Compound, System, Theory, Remark, Phonon thermal conductivity degradation (T = 300 K) [%]
β-Si3N4, "Fe in an interstitial position, charge state +1, 3 unpaired electrons, free-carrier scattering neglected, defect concentration 1 × 10²⁰ cm⁻³, directionally averaged", PBEsol (partly with r2SCAN force constants) + T-matrix and Boltzmann transport, the same calculation in r2SCAN missed its lab check on dopants that give free carriers; the defect's scattering is probably a little low; leaves out scattering by the defect's spin or reorientation; this method makes the pure crystal's conductivity far too high; a defect's relative effect may be much too large, 30